Q: What does r2SCAN give for a sheet of MgIn2Se4 [R-3m] (1 layer)?
A: The ionization potential is 5.60 eV.

Task: estimate the LDA result for a (10-10)-oriented surface of 2H-GaSb (slab thickness = 15.2 Å).
Answer: ionization potential 4.69 eV
Experiment gives GaSb (F-43m) an ionisation energy of 4.76 eV.